When the reaction O-H* + CoCp(CO)2 → O-Co(CO)2* + CpH (CoCp(CO)2 = dicarbonyl(cyclopentadienyl)cobalt) at a full inhibitor layer of bis(dimethylamino)dimethylsilane (bound by SiMe2(NMe2)2 + H* → SiC4H12N* + C2H7N; 0.7 per nm²) on methylated amorphous SiO2 with 2.8 Si-CH3/nm² and 1.4 OH/nm² (model of SiOCH) (surface cell area 1.45 nm², p = 10 Pa) is calculated with transition-state theory on optB88-vdW//r2SCAN+rVV10 (remark: not checked against measurements; one patch of a glass that a learned potential made; the slab may have a lower form; with estimated vibrations), the decadic logarithm of the rate coefficient in s⁻¹ for reaction out of the adsorbed state at 250 °C is -4.7. We ran transition-state theory on HSE06-D3(BJ)//r2SCAN+rVV10 on the reaction O-H* + MoO2Cl2 → O-MoO2Cl* + HCl at a full inhibitor layer of phenol (bound by phenol + OH* → C6H5O* + H2O; 3.6 per nm²) on amorphous Al2O3 with 7.2 OH per nm² (1.11 nm² cell, gas at 10 Pa) (remark: not checked against measurements; an unconfirmed saddle; one patch of a glass that a learned potential made; the slab has a lower form; with estimated vibrations) and found that its decadic logarithm of the rate coefficient in s⁻¹ for reaction out of the adsorbed state at 400 °C is 4.4. We ran transition-state theory on rev-vdW-DF2//r2SCAN+rVV10 on the reaction HfCl4 → HfCl3* + Cl* on amorphous MoO3 with 4.1 OH per nm² (a model of molybdenum's native oxide) (1.46 nm² cell, gas at 10 Pa) (remark: this method missed its lab check on sticking probabilities; an upper limit; from a constrained structure, not a true saddle; one patch of a glass that a learned potential made; with estimated vibrations) and found that its decadic logarithm of the rate coefficient in s⁻¹ for reaction out of the adsorbed state at 250 °C is 10.3. We ran transition-state theory on ωB97M-V//r2SCAN+rVV10 on the reaction Mo(cht)(CO)2* + H2 → Mo(cht)(CO)(H2)* + CO on noncrystalline Si3N4 having NH2 at 4.3 per nm² and NH at 4.3 per nm², plus the surface species produced by Mo(cht)(CO)3 → Mo(cht)(CO)2* + CO (surface cell area 1.16 nm², p = 10 Pa) (remark: not checked against measurements; its edge-sharing tetrahedra may be unusually reactive; one patch of a glass that a learned potential made; the slab has a lower form; with estimated vibrations) and found that its decadic logarithm of the rate coefficient in s⁻¹ for reaction out of the adsorbed state at 250 °C is -6.3. We ran transition-state theory on rev-vdW-DF2//r2SCAN+rVV10 on the reaction O-[C3H9Si]* + Hf(NMe2)4 → O-Hf(NMe2)3* + [C3H9Si]NMe2 (Hf(NMe2)4 = tetrakis(dimethylamido)hafnium) at a full inhibitor layer of methoxytrimethylsilane (bound by SiMe3(OMe) + H* → SiC3H9* + CH4O; 2.5 per nm²), less one molecule per cell, on amorphous HfO2 film surface with an areal OH density of 6.7/nm² (surface cell area 1.19 nm², p = 10 Pa) (remark: not checked against measurements; one patch of a glass that a learned potential made; with estimated vibrations) and found that its decadic logarithm of the rate coefficient in s⁻¹ for reaction out of the adsorbed state at 250 °C is -7.2. We ran transition-state theory on rev-vdW-DF2//r2SCAN+rVV10 on the reaction [C2H3O2]* + Ta(NMe2)5 → NMe2* + [C2H3O2]Ta(NMe2)4* (Ta(NMe2)5 = pentakis(dimethylamido)tantalum) at a full inhibitor layer of acetic acid (bound by AcOH → C2H3O2* + ½ H2; 7.6 per nm²), less one molecule per cell, on bare Ru(0001) (1.57 nm² cell, gas at 10 Pa) (remark: not checked against measurements; from a constrained structure, not a true saddle; with estimated vibrations) and found that its decadic logarithm of the rate coefficient in s⁻¹ for reaction out of the adsorbed state at 250 °C is -24.5. We ran transition-state theory on rev-vdW-DF2//r2SCAN+rVV10 on the reaction [C2H3O2]* + Mo(NMe2)4 → NMe2* + [C2H3O2]Mo(NMe2)3* (Mo(NMe2)4 = tetrakis(dimethylamido)molybdenum) at a full inhibitor layer of acetic acid (bound by AcOH → C2H3O2* + ½ H2; 7.4 per nm²), less one molecule per cell, on bare W(110) (1.48 nm² cell, gas at 10 Pa) (remark: not checked against measurements; a structure isn't fully relaxed; from a constrained structure, not a true saddle; with estimated vibrations) and found that its decadic logarithm of the rate coefficient in s⁻¹ for reaction out of the adsorbed state at 250 °C is -54.7. We ran transition-state theory on rev-vdW-DF2//r2SCAN+rVV10 on the reaction Mo(CO)6 → Mo(CO)5* + CO* at a full inhibitor layer of 2,2,6,6-tetramethyl-3,5-heptanedione (enol) (bound by Hthd → C11H19O2* + ½ H2; 1.3 per nm²), less one molecule per cell, on bare (110) face of molybdenum (surface cell area 1.54 nm², p = 10 Pa) (remark: not checked against measurements; from a constrained structure, not a true saddle; with estimated vibrations) and found that its decadic logarithm of the rate coefficient in s⁻¹ for reaction out of the adsorbed state at 250 °C is 12.2. When the reaction CoCp2 → Co(C5H5)* + C5H5* (CoCp2 = bis(cyclopentadienyl)cobalt) at a full inhibitor layer of aniline (bound by aniline → C6H6N* + ½ H2; 5.4 per nm²) on bare (111) face of copper (surface cell area 1.48 nm², p = 10 Pa) is calculated with transition-state theory on optB88-vdW//r2SCAN+rVV10 (remark: not checked against measurements; a surface atom is drawn up, over an unknown barrier; from a constrained structure, not a true saddle; with estimated vibrations), the decadic logarithm of the rate coefficient in s⁻¹ for reaction out of the adsorbed state at 250 °C is -23.1. We ran transition-state theory on optB88-vdW//r2SCAN+rVV10 on the reaction [C6H13S]* + MoCl5 → Cl* + [C6H13S]MoCl4 at a full inhibitor layer of hexanethiol (bound by HexSH → C6H13S* + ½ H2; 5.6 per nm²), less one molecule per cell, on TiN(100) (clean surface) (surface cell area 1.78 nm², p = 10 Pa) (remark: not checked against measurements; from a constrained structure, not a true saddle; the adsorbed precursor is ionized, so this holds only at about one per cell; the products lie above the transition state; with estimated vibrations) and found that its decadic logarithm of the rate coefficient in s⁻¹ for reaction out of the adsorbed state at 400 °C is 4.9. We ran transition-state theory on HSE06-D3(BJ)//r2SCAN+rVV10 on the reaction O-H* + Mo(NtBu)2(NMe2)2 → O-Mo(NtBu)(NHtBu)(NMe2)2* (Mo(NtBu)2(NMe2)2 = bis(tert-butylimido)bis(dimethylamido)molybdenum) on hydroxylated ZrO2(-111) in the monoclinic phase, with 4.5 bridging OH/nm² (surface cell area 1.33 nm², p = 10 Pa) (remark: r2SCAN+rVV10 missed its lab check on sticking probabilities; includes a rearrangement of the surface) and found that its decadic logarithm of the rate coefficient in s⁻¹ for reaction out of the adsorbed state at 250 °C is 8.7. When the reaction Hf(NO3)4 → Hf(NO3)3* + NO3* (with one of the surface's OH pulled off it and onto the Hf) on amorphous Ta2O5 with 4.7 OH per nm² (1.27 nm² cell, gas at 10 Pa) is calculated with transition-state theory on ωB97M-V//r2SCAN+rVV10 (remark: r2SCAN+rVV10 missed its lab check on sticking probabilities; one patch of a glass that a learned potential made; the slab has a lower form; with estimated vibrations), the decadic logarithm of the rate coefficient in s⁻¹ for reaction out of the adsorbed state at 250 °C is -0.8. When the reaction HfCp2Me2 → Hf(C5H5)2Me* + Me* (with one of the surface's OH pulled off it and onto the Hf in the product's settled form, so that the unit has no bond to the surface; HfCp2Me2 = bis(cyclopentadienyl)dimethylhafnium) on OH-covered Cu2O(100) (5.6 bridging OH per nm²), a model for native Cu oxide (surface cell area 1.43 nm², p = 10 Pa) is calculated with transition-state theory on HSE06-D3(BJ)//r2SCAN+rVV10 (remark: r2SCAN+rVV10 missed its lab check on sticking probabilities; with estimated vibrations), the decadic logarithm of the rate coefficient in s⁻¹ for reaction out of the adsorbed state at 250 °C is 1.9.